According to rev-vdW-DF2, cyclo[CH(O)CHCHCHCHCH] adsorbed on Ir(100) (remark: this method missed its lab check) has a formation energy (against H2O(g), CH4(g) and H2(g)) of 4.71 eV.
At the rev-vdW-DF2 level, the band of the symmetric C-H stretch of CH3 bonded to C (6 modes per cell) at the reacting site after the step Si-H* + Hf(NEt2)4 → Si-Hf(NEt2)3* + HNEt2 on (2×1)-reconstructed Si(100) surface with each dimer atom capped by a single H (1.2 nm² surface cell) (remark: the product may have lower forms) shows a harmonic wavenumber (intensity-weighted mean) of 2935 cm-1.